Formula	Space group	Case	Functional	Remark	Isotropic ⁶⁹Ga hyperfine coupling a [MHz]	Axial ⁶⁹Ga hyperfine coupling b (A∥ = a + 2b) [MHz]
wurtzite GaN	P63mc	P on N's site, charge +1, spin 1/2, about C1 symmetry, nucleus: Ga with 3 N at 1.92 to 1.93 Å and 1 P at 2.23 Å, 2.23 Å from the atom with the most spin	HSE06	the isotropic part lacks core polarization	-53.5	1.24
β-Ga2O3	C2/m	Si on Ga's site next to a vacancy of Ga, charge -1, spin 1/2, on the Ga site with 4 O at a mean 1.84 Å and the Ga site with 4 O at a mean 1.84 Å, about Cs symmetry, nucleus: Ga with 4 O at 1.84 Å, 4.24 Å from the atom with the most spin	HSE06	this charge is never the stable one; the isotropic part lacks core polarization	5.86	3.22
InGaZnO4	P2/m	Al on Ga's site next to interstitial O, Ga and Zn ordered in rows, charge +1, spin 1/2, about Cs symmetry, nucleus: Ga with 5 O at 1.89 to 2.06 Å, 4.28 Å from the atom with the most spin	HSE06	the isotropic part lacks core polarization	-1.28	0.15
α-quartz silicon(IV) oxide	No. 154	P_Si–Ga_Si center, charge -1, spin 1/2, about C1 symmetry, nucleus: Ga with 4 O at 1.79 to 1.83 Å, part of the defect, 3.14 Å from the atom with the most spin	r2SCAN on HSE06 geometries	this charge is never the stable one; the isotropic part lacks core polarization; in a test radical the isotropic part was over 25% off the all-electron value	-4.11	0.28
cubic gallium monoarsenide	-	point defect V_As, charge 0, spin 1/2, about Cs symmetry, nucleus: Ga with 3 As at 2.48 to 2.49 Å, with the most spin	HSE06	this charge is never the stable one; the isotropic part lacks core polarization	2095	69.6
c-elemental silicon	-	Fe_i–Ga_Si center, charge +1, spin 2, about Cs symmetry, nucleus: Ga with 4 Si at 2.34 to 2.49 Å and 1 Fe at 2.43 Å, part of the defect, 2.43 Å from the atom with the most spin	r2SCAN on HSE06 geometries	the isotropic part lacks core polarization; in a test radical the isotropic part was over 25% off the all-electron value	-12.7	-5.32
hafnium zirconate	No. 7	point defect Ga_Hf, polar orthorhombic phase, Hf and Zr in alternate (001) planes, charge -2, spin 1/2, about C1 symmetry, nucleus: Ga with 3 O at 1.96 to 2.12 Å, part of the defect and with the most spin	HSE06	this charge is never the stable one; the isotropic part lacks core polarization	7696	39.0